Simulation summary

harmonic transition-state theory on optB88-vdW//rev-vdW-DF2 predicts that Mo(acac)2(ad) + O(ad) → Mo(CH3C(O)CC(CH3)O)(acac)(ad) + OH(ad) on the (110) face of molybdenum (acac: acetylacetonate) (remark: the same calculation in rev-vdW-DF2 missed its lab check on barriers; the barrier may be too low, as DFT didn't follow the whole path) has a log10(kf/s⁻¹) at 200 °C, per site at unit coverages of -4.8, a log10(kf/s⁻¹) at 300 °C, per site at unit coverages of -1.8, a log10(kf/s⁻¹) at 400 °C, per site at unit coverages of 0.3 and a log10(k_rev/s⁻¹) at 300 °C, per site at unit coverages of 3.2. PBEsol predicts that the band of the rock of CH3 bonded to C (mixed with the rock of CH3 bonded to N; the highest in wavenumber of 3 such; 3 modes per cell) at the reacting site before the step O-H* + O-Hf(NEtMe)3* → (O)2Hf(NEtMe)2* + HNEtMe (earlier: Hf(NEtMe)4 binds at O-H and loses NEtMe as HNEtMe) on amorphous SiO2 with 4.1 OH per nm² (1.5 nm² cell) (remark: not checked against measurements; one small patch, and a learned potential made the glass) has a surface-normal component of the infrared intensity per cell of 6.3 km/mol. HSE06 on r2SCAN geometries gives an O atom (neighbours Ga at 1.89 Å (which has 5 O), Zn at 1.99 Å (4 O), Zn at 2.06 Å (4 O), Ga at 2.10 Å (5 O); 2.58 Å from the defect) at an O vacancy holding two H (charge +1; as two H on metals; the missing O was bonded to 2 In, 1 Ga and 1 Zn; nearest metals Ga at 2.1 Å, In at 2.2 Å, Zn at 2.3 Å, In at 2.5 Å and Zn at 3.2 Å) in amorphous InGaZnO4 (remark: a learned potential made the glass; the structure isn't a minimum in HSE06; this form is never the stable one in HSE06) a ¹⁷O isotropic hfcc of -24.2 MHz, a principal ¹⁷O hyperfine coupling constant of smallest magnitude of -9.7 MHz, a ¹⁷O hyperfine principal value (intermediate in magnitude) of -9.8 MHz and a principal ¹⁷O hyperfine coupling constant of largest magnitude of -53.1 MHz. RPBE ΔSCF on r2SCAN+rVV10 geometries gives a Ru atom (in C9H9O3Ru; bonded to 7 C) of the adsorbed product of the step Ru(dmbd)(CO)3 → C9H9O3Ru* + H* (Ru(dmbd)(CO)3 dissociates at a C-H bond of one of the diene's methyls; dmbd = 2,3-dimethylbutadiene) on Ru(0001), with a quarter layer of O in hcp hollows (2×2) (coverage 0.99 per nm²) (remark: its lab check passed, but had no case like this; the product may have lower forms; less sure for a transition metal in a compound) an EB(Ru 3d5/2) (EF = 0, calibrated to one experimental line) of 280.84 eV and an EB(Ru 3d5/2) − EB(substrate Ru 3d5/2) of 0.85 eV.